Rh2Au (P-3m1, No. 164); PBEsol; stiffness matrix element C13: 155.9 GPa; stiffness matrix element C33: 373.8 GPa; stiffness matrix element C44: 78.54 GPa; Hill-averaged Poisson ratio: 0.325; longitudinal sound speed in the polycrystalline material: 4.921 km s⁻¹; S-wave velocity of the polycrystalline material: 2.506 km s⁻¹